Simulation summary

formula	space group	case	method	remark	result
NbW₂MoSe₈	Pmm2	-	GFN1-xTB (tight binding)	-	lowest optical phonon frequency at Γ (imaginary shown as negative) 18.55 cm⁻¹
Sr₂ZrTiO₆	I4/m	under uniaxial strain of -0.5% in the [001] direction	DFT (PBEsol)	-	lowest optical phonon frequency at Γ (imaginary shown as negative) -49.71 cm⁻¹; relative permittivity ε_r (electronic contribution, averaged over directions) 5.366; polarization-averaged long-wavelength refractive index 2.317; signed birefringence (n_ε − n_ω) 0.024
Co₂Cu	I4/mcm	-	EAM (force field)	-	lowest optical phonon frequency at Γ (imaginary shown as negative) -70.53 cm⁻¹
W₂S₃Se	P-3m1	biaxially strained by -1.2% in the (0001) plane	GFN1-xTB (tight binding)	-	lowest optical phonon frequency at Γ (imaginary shown as negative) 15.94 cm⁻¹
B4 zinc oxide	-	under uniaxial strain of +0.5% in the [11-20] direction	PET-MAD-S 1.6 (machine-learned potential)	-	lowest optical phonon frequency at Γ (imaginary shown as negative) 92.90 cm⁻¹
cesium silver antimony chloride double perovskite	-	biaxially strained by +1% in the (110) plane	DFT (PBEsol)	-	lowest optical phonon frequency at Γ (imaginary shown as negative) 15.62 cm⁻¹; relative permittivity ε_r (electronic contribution, averaged over directions) 4.797; polarization-averaged long-wavelength refractive index 2.190
PbZnS₂	P3m1	-	PET-MAD-S 1.6 (machine-learned potential)	doubtful: it relaxed to a cell whose proportions differ from the given one's by over 8%	lowest optical phonon frequency at Γ (imaginary shown as negative) -27.31 cm⁻¹
Nb₆WC₂O₅	P3m1	-	PET-OMAD-S (machine-learned potential)	-	lowest optical phonon frequency at Γ (imaginary shown as negative) 25.17 cm⁻¹
GaP	R-3m	+1.5% biaxial strain in the (0001) plane, other dimensions held	DFT (PBEsol)	-	lowest optical phonon frequency at Γ (imaginary shown as negative) 68.79 cm⁻¹
GaRu₂Al	Fm-3m	with the lattice vectors of GaNi₂Al	PET-OMat-S (machine-learned potential)	-	lowest optical phonon frequency at Γ (imaginary shown as negative) 207.3 cm⁻¹
YScAlN3	Cm	-	PET-OMat-S (machine-learned potential)	-	lowest optical phonon frequency at Γ (imaginary shown as negative) 100.5 cm⁻¹
TaWO₅	Amm2	-	PET-OMat-S (machine-learned potential)	-	lowest optical phonon frequency at Γ (imaginary shown as negative) 50.23 cm⁻¹
iridium monosilicide (IrSi)	P2₁3	-	DFT (PBEsol)	-	lowest optical phonon frequency at Γ (imaginary shown as negative) 116.9 cm⁻¹
Lu₃TaO₇	Cmmm	-	SevenNet-l3i5 (machine-learned potential)	-	lowest optical phonon frequency at Γ (imaginary shown as negative) -191.1 cm⁻¹
Cu₃AsS₃	R3c	-	PET-MAD-S 1.6 (machine-learned potential)	-	lowest optical phonon frequency at Γ (imaginary shown as negative) 31.09 cm⁻¹
BaSnTi₂O₆	P4/mmm	-	SevenNet-l3i5 (machine-learned potential)	-	lowest optical phonon frequency at Γ (imaginary shown as negative) -230.5 cm⁻¹
Lu₄Bi₃P	Pm-3m	-	PET-MAD-S 1.6 (machine-learned potential)	-	lowest optical phonon frequency at Γ (imaginary shown as negative) 20.33 cm⁻¹
magnesium arsenide (Mg₃As₂)	Pn-3m	(001)-plane biaxial strain: +2.4%, cell clamped out of plane	PET-OMat-S+D3(BJ) (machine-learned potential)	-	lowest optical phonon frequency at Γ (imaginary shown as negative) -53.59 cm⁻¹
hcp silver	-	-	optB86b-vdW	-	lowest optical phonon frequency at Γ (imaginary shown as negative) 69.19 cm⁻¹
Fe₂PtNi	R3m	-	EAM (force field)	-	lowest optical phonon frequency at Γ (imaginary shown as negative) 60.02 cm⁻¹
Li2TaVSe6	R3	-	PET-OMAD-S (machine-learned potential)	-	lowest optical phonon frequency at Γ (imaginary shown as negative) 45.74 cm⁻¹
Zr₂N₂S	P-3m1	(11-20)-plane biaxial strain: +2.4%, cell clamped out of plane	PET-OMat-S+D3(BJ) (machine-learned potential)	-	lowest optical phonon frequency at Γ (imaginary shown as negative) 149.5 cm⁻¹
hexagonal-diamond germanium	-	biaxially strained by +1.2% in the (0001) plane	DFT-LDA	-	lowest optical phonon frequency at Γ (imaginary shown as negative) 53.91 cm⁻¹
RbKCd₂F₆	Fm-3m	-	SevenNet-l3i5 (machine-learned potential)	-	lowest optical phonon frequency at Γ (imaginary shown as negative) -83.57 cm⁻¹